DFT results

Calculations on gaseous Cu(Me-amd)2⁺ (triplet, cation of: bis(N,N'-dimethylacetamidinato)copper) with PBE0-D3(BJ)//ωB97X-D3(BJ) (remark: the singlet is spin-contaminated, so the true gap is probably about twice this; a ground state's spin is unsure) yield an E(singlet) − E(triplet) of 0.03 eV.

With B2GP-PLYP-D3(BJ)//ωB97X-D3(BJ), we obtain for gaseous NiH(dmamp) (name: (1-dimethylamino-2-methyl-2-propoxo)hydridonickel) (remark: the singlet is spin-contaminated, so the true gap may differ much) an E(singlet) − E(triplet) of 0.46 eV.